Calculated properties

crystal & symmetry & system & theory & remark & result \\
\hline
TaAu3 & No. 187 & - & WC & - & electronic density of states near the Fermi level (within about 0.2 eV) 0.455 states/eV per atom; mean carrier speed at the Fermi energy 6.113 10⁵ m/s \\
Mg6InAl & Amm2 & - & r²SCAN & doubtful & electronic density of states near the Fermi level (within about 0.2 eV) 0.453 states/eV per atom \\
Sc2NiAs & Amm2 & - & r²SCAN+rVV10 & - & electronic density of states near the Fermi level (within about 0.2 eV) 0.514 states/eV per atom; mean carrier speed at the Fermi energy 3.106 10⁵ m/s \\
CoCu2In & P4/mmm & - & SCAN & doubtful: the run may have ended in a false, metastable or unconverged electronic or spin state & electronic density of states near the Fermi level (within about 0.2 eV) 0.420 states/eV per atom; mean carrier speed at the Fermi energy 3.857 10⁵ m/s \\
PdNiSi2 & No. 26 & - & r²SCAN-L & - & electronic density of states near the Fermi level (within about 0.2 eV) 0.262 states/eV per atom \\
Pt2SSe2Te & No. 156 & - & r²SCAN+rVV10 & - & electronic density of states near the Fermi level (within about 0.2 eV) 0.242 states/eV per atom \\
LuPtP & No. 187 & in the unit cell of YPtP & r²SCAN+SOC & - & electronic density of states near the Fermi level (within about 0.2 eV) 0.337 states/eV per atom; mean carrier speed at the Fermi energy 6.359 10⁵ m/s \\
TiHfTaSe6 & No. 156 & - & r²SCAN+rVV10 & - & electronic density of states near the Fermi level (within about 0.2 eV) 0.345 states/eV per atom \\
MgAuPdZn & No. 216 & - & PBEsol & - & electronic density of states near the Fermi level (within about 0.2 eV) 0.316 states/eV per atom; mean carrier speed at the Fermi energy 11.01 10⁵ m/s; G_VRH 22.72 GPa; modulus of elasticity (Hill average) 64.24 GPa; C11 126.3 GPa; C12 123.3 GPa \\
Ti3NiRh2 & No. 123 & - & PBEsol & - & electronic density of states near the Fermi level (within about 0.2 eV) 1.263 states/eV per atom; G_VRH 47.71 GPa; modulus of elasticity (Hill average) 132.5 GPa; C11 249.1 GPa; C12 163.0 GPa; C13 179.7 GPa \\
MoTi3N4 & No. 47 & - & HISS & - & electronic density of states near the Fermi level (within about 0.2 eV) 0.368 states/eV per atom \\
Ag2Au3Zn & No. 123 & - & LDA & - & electronic density of states near the Fermi level (within about 0.2 eV) 0.263 states/eV per atom \\
TiRh4 & I4/m & - & r²SCAN & - & electronic density of states near the Fermi level (within about 0.2 eV) 0.703 states/eV per atom; orientationally averaged unscreened plasma frequency 3.854 eV; basal-plane Drude plasma energy ħω_p 3.885 eV; free-carrier plasma energy in the c direction 3.791 eV; direction-averaged resistivity scaling figure of merit (ρ0λ) 12.85 10⁻¹⁶ Ω m²; (ρλ)_ab 12.61 10⁻¹⁶ Ω m² \\
Ta2Co3Cu & R-3m & - & r²SCAN & doubtful: the cells may be in different spin or electronic states, so their differences needn't come from the stated change & electronic density of states near the Fermi level (within about 0.2 eV) 0.899 states/eV per atom; G_VRH 125.1 GPa; modulus of elasticity (Hill average) 322.5 GPa; C11 441.1 GPa; C12 155.4 GPa; C13 162.8 GPa \\
ZrRh & No. 63 & - & r²SCAN+rVV10 & - & electronic density of states near the Fermi level (within about 0.2 eV) 0.698 states/eV per atom; mean carrier speed at the Fermi energy 4.048 10⁵ m/s \\
Mg2YAg3 & No. 123 & in the unit cell of Mg2YPd3 & LDA & - & electronic density of states near the Fermi level (within about 0.2 eV) 0.576 states/eV per atom \\
MoPt2 & No. 71 & +1.6% biaxial strain parallel to (100) & OFR2 & - & electronic density of states near the Fermi level (within about 0.2 eV) 0.636 states/eV per atom; mean carrier speed at the Fermi energy 5.111 10⁵ m/s; E(ε) − E(0) 12.98 meV atom⁻¹; mean in-plane stress (negative in compression) 8.702 GPa \\
HfZr2CN2 & No. 71 & - & LDA (VWN) & - & electronic density of states near the Fermi level (within about 0.2 eV) 0.274 states/eV per atom \\
Pd2Ag3 & C2/m & - & SOGGA & - & electronic density of states near the Fermi level (within about 0.2 eV) 0.312 states/eV per atom \\
Hf4SnPN2 & No. 187 & - & r²SCAN & - & electronic density of states near the Fermi level (within about 0.2 eV) 0.272 states/eV per atom \\
Al4N3P & P3m1 & - & PBEsol & - & electronic density of states near the Fermi level (within about 0.2 eV) 0.069 states/eV per atom \\
Ti2N2Se & No. 164 & in the unit cell of Hf2N2Se & r²SCAN & - & electronic density of states near the Fermi level (within about 0.2 eV) 0.200 states/eV per atom \\
Cd2Au3Si & No. 166 & - & r²SCAN & - & electronic density of states near the Fermi level (within about 0.2 eV) 0.347 states/eV per atom \\
CuSn2Sb & R3m & on the lattice of AuSn2Sb & optB88-vdW & - & electronic density of states near the Fermi level (within about 0.2 eV) 0.557 states/eV per atom; mean carrier speed at the Fermi energy 6.391 10⁵ m/s \\